Calculated properties

h-BN (P63/mmc), As on B's site | hybrid DFT (HSE06) (remark: the host's gap may be too narrow) | charge-state transition level (0/-2) referenced to the VBM: 5.19 eV | charge-state transition level (0/-2) under the CBM: 0.32 eV
a-InGaZnO (In:Ga:Zn = 1:1:4), O atom (bonded to 1 In and 3 Zn at 1.97 to 2.17 Å), pristine structure from quench run 2 | DFT (r2SCAN) (remark: such values missed their lab check; a learned potential made the glass) | C_Q(¹⁷O): -1.25 MHz | electric field gradient asymmetry parameter: 0.22
HCl decomposition (HCl* → Cl* + H*) over N-modified Mo(110) with 8.0 N adatoms per nm², slab cell with a surface area of 1.12 nm² | optB88-vdW//rev-vdW-DF2 (remark: the same calculation in rev-vdW-DF2 missed its lab check on clean surfaces' barriers; an adsorbed state may be short-lived) | forward barrier E_a,fwd, referenced to the adsorbed reactant: 0.66 eV
polar Pca2₁ orthorhombic ZrO2, (111)-oriented film under -3% epitaxial (biaxial) strain, coherent switching in which polar and spacer layers interchange | HSE06 on r²SCAN+rVV10 geometries | calculated energy band gap (at the transition state): 5.68 eV